DFT results

Crystal	Space group	System	Method	Remark	Result
Si(111), with one CH3 on each top Si atom	-	etch step (*Si)3Si(CH3) + HF(g) + HF(g) → (*Si)3SiF + CH4(g) + HF(g) (HF replacing CH3, with a second HF as the proton's relay), 1.15 nm² cell	r2SCAN+rVV10	not checked against measurements	co-adsorption energy of both molecules before reaction (negative if bound) -0.54 eV; reaction energy (from the separated reactants to the separated products) -1.43 eV; reaction energy (from the separated reactants to the adsorbed products, before desorption) -1.91 eV; desorption energy of both gaseous products 0.48 eV
a single Nb adatom at a close-packed step of Ir(100)	-	-	DFT-PBEsol	the same calculation in r2SCAN+rVV10 missed its lab check on metal adatoms	adsorption energy at the step's foot, from the free atom (negative if bound) -9.355 eV
planar-constrained hexagonal h-AlN with 16.7% of the cations replaced by Be and 16.7% by Si	-	zero external stress, random alloy modelled by one Al₃₂Be₈Si₈N₄₈ SQS	r2SCAN+rVV10	not checked against measurements	energy relative to the wurtzite phase 307.6 meV per formula unit
chlorinated monoclinic HfO2(-111), with 9.2 Cl per nm²	-	ligand transfer Cl* + CF3COOH → CF3COO* + HCl, which hands CF3COO to a top Hf atom (originally bonded to 4 O and 3 Cl), 1.31 nm² cell	rev-vdW-DF2//r2SCAN+rVV10	r2SCAN+rVV10 missed its lab check on barriers; a far lower form of the product probably exists; a lower path may exist; includes the strain of a crowded layer	reverse barrier (from the adsorbed products) 0.95 eV
low-density a-InGaZnO₄ (ρ = 4.75 g/cm³)	-	O atom (bonded to 1 In, 1 Ga and 2 Zn; 2.62 Å from the defect) at an O vacancy holding two H (charge 0; as two H on metals; the missing O was bonded to 2 In, 1 Ga and 1 Zn; nearest metals In at 2.0 Å, Ga at 2.3 Å, Zn at 2.6 Å, In at 2.6 Å and Zn at 3.5 Å)	DFT (r2SCAN)	such values missed their lab check; a learned potential made the glass; includes a lasting rearrangement of the glass	quadrupole coupling C_Q of ¹⁷O -2.57 MHz; field-gradient asymmetry η 0.85
baddeleyite (zirconium dioxide)	-	substitutional technetium impurity at the zirconium site (Tc_Zr), total magnetization (μB): 2 for q = +1, 3 for q = 0	DFT (r2SCAN)	such values missed their lab check	emission width at 0 K (electron capture at charge +1) 0.56 eV
a shorted capacitor of tetragonal (P4mm) PbZr0.5Ti0.5O3 (001) between Ir(001) electrodes	-	16 cation planes thick, ending in (Zr,Ti)O2 below and PbO above, ordered alloy, fcc Ir strained to fit the film, abrupt single-domain model, polarized away from the top interface	r2SCAN+rVV10	not checked against measurements; a band edge is near the Fermi level in r2SCAN+rVV10, so carriers may spill into the film	out-of-plane electric field in the film (negative if it opposes the polarization) -3.9 MV/cm
N replacing O near the interface of an amorphous HfO₂ layer on amorphous In₃GaZn₂O₈	-	6.4 Å from interface 1 in a-In₃GaZn₂O₈, coordinated by 1 Ga, 2 In and 1 Zn	hybrid DFT (HSE06)	one site in one model; a metastable level; the glass itself may hold the carrier; this method missed its lab check	transition level above valence band of amorphous In3GaZn2O8 (0/-1) 1.73 eV; transition level below conduction band of amorphous In3GaZn2O8 (0/-1) 0.53 eV; transition level above valence band of amorphous HfO2 (0/-1) 1.89 eV; transition level below conduction band of amorphous HfO2 (0/-1) 3.67 eV
OH-terminated β-Ga₂O₃(010) with 5.8 terminal OH/nm² plus 5.8 bridging OH/nm²	-	reaction O-H* + Ga(iPr)3 → O-Ga(iPr)2* + C3H8 (first ligand exchange), A = 1.37 nm² per surface cell	HSE06-D3(BJ)//r2SCAN+rVV10	not checked against measurements	adsorption energy before reaction (negative if bound) -1.38 eV; reaction energy (from the separated reactants to the separated products) -2.02 eV; reaction energy (from the separated reactants to the separated products, at the best site found) -2.33 eV; reaction energy (from the separated reactants to the adsorbed products, before desorption) -2.32 eV; desorption energy of the gaseous product 0.29 eV
iridium monosilicide (IrSi)	Pnma, orthorhombic	substitutional iron impurity at the iridium site (Fe_Ir), chemical potentials bounded by the elemental phases or spontaneous vacancy formation, competing compounds not considered	optB86b-vdW on r2SCAN geometries	not checked against measurements	solution energy (Ir-rich, Fe from bulk Fe) 0.71 eV; solution energy (Si-rich, Fe from bulk Fe) -0.59 eV
Ge dangling bond back-bonded to two Ge and one O near the Al₂O₃/Ge(001) interface	-	0.9 Å into the Ge from interface 1, the upper (001) face of Ge against Al2O3, total charge -1, reaction: Ge-H + H in a bond of the channel → bare Ge + H2	DFT (r2SCAN)	one path at one site in one model; not checked against measurements	reverse barrier 1.65 eV
ZrSiO4	I41/amd	vacancy of O, charge +1, spin 1/2, about Cs symmetry, nucleus: Si with 3 O at 1.61 Å, with the most spin	DD-PBE0 on HSE06 geometries	this charge is never the stable one	net spin on the atom (in its Voronoi cell) 0.525 electrons